DFT results

compound	space group	method	result
Cu5Zn4Te3O18	C2/c	r²SCAN shifted to the HSE06 gap	n (λ = 589 nm, E at 17° to a) 2.10; index of refraction at 589 nm for light polarized 24° from the c-axis 2.17; index of refraction along b at a wavelength of 589 nm 2.18
Nb₆InSn	Pm-3	r²SCAN	spin contribution to the total magnetic moment with SOC 0.01 μB per formula unit
AuF₂	Immm	r²SCAN+rVV10	me* along a 0.61 m₀; electron effective mass along b 17 m₀; me*[001] 20 m₀
RbLiMn2I8	P-3	r²SCAN+U+rVV10	magnetization M 0.67 μB/atom
LuCu₂ScO₂Se₂	P4mm	r²SCAN shifted to the HSE06 gap	calculated E_onset − Eg 0.06 eV; absorption threshold for vertical transitions at α = 10 μm⁻¹ 2.90 eV; direct absorption coefficient at 589 nm 0.00 per μm; limiting efficiency of a 0.5-micrometre-thick solar cell based on the direct absorption spectrum 14.8 %
Pd₅ZnS	P4/mmm	r²SCAN	shear modulus of elasticity 50.7 GPa; elastic modulus (E) 138 GPa; lateral contraction ratio ν 0.36; density 10 g/cm^3; bulk modulus B 163 GPa; universal anisotropy 0.34
In₃Sn₂	R-3m	r²SCAN	occupation n_5p per Sn atom 2.3; occupied Sn 5p band center relative to the Fermi level -3.36 eV
La2AgAu3In4	P-4m2	r²SCAN	interband ε2 at 0.5 eV 56; interband ε2 at 0.75 eV 33; interband ε2 at 1 eV 22; interband ε2 at 1.25 eV 17; interband ε2 at 1.5 eV 20; interband ε2 at 2 eV 14